Simulation summary

When a Zn atom (bonded to 4 O; 3.66 Å from the defect) (the lower in coupling of 2 such) at interstitial H (charge -1; as H on metal; nearest metals Ga at 1.6 Å, Ga at 2.1 Å, Zn at 3.3 Å, In at 3.3 Å and Ga at 3.3 Å) in InGaZnO4 (amorphous) is calculated with r2SCAN meta-GGA (remark: such values missed their lab check; a learned potential made the glass; usually not the lowest form at this charge), the ⁶⁷Zn quadrupolar coupling constant C_Q is -23.4 MHz and the quadrupolar asymmetry is 0.61.